Formula; Space group; measured; Functional; Result
Sc3FeSi3; Pnma; -; r²SCAN; computed band gap 0.0 eV
Ce2Na2S6U; C2/m; -; r²SCAN+rVV10; "⟨V_Bader⟩(Na) 9.5 Å3; ⟨V_Bader⟩(Ce) 20.4 Å3; ⟨V_Bader⟩(U) 19.8 Å3; ⟨V_Bader⟩(S) 34.3 Å3"
Pt2RhW2; C2/m; -; r²SCAN; "occupation n_5d per W atom 4.9; centroid of the occupied W 5d PDOS (E_F = 0) -3.12 eV; occupation n_4d per Rh atom 8.2; centroid of the occupied Rh 4d PDOS (E_F = 0) -3.04 eV; occupation n_5d per Pt atom 8.8; centroid of the occupied Pt 5d PDOS (E_F = 0) -4.30 eV"
stannite Cu2HgSe4Sn; I-42m; band gap = 0.17 eV (tetragonal); HSE06; computed band gap 0.3 eV